Calculated properties

rhombohedral Ba3FeRuO8 (R3m, rhombohedral) / DFT (LDA) (remark: doubtful: it includes the strain energy of another functional's geometry) / formation energy from the elements: -2.30 eV/atom
Nb2RuIrO8 (Imm2), +1% biaxial strain in the (001) plane / DFT-HSE06 / theoretical energy gap: 1.41 eV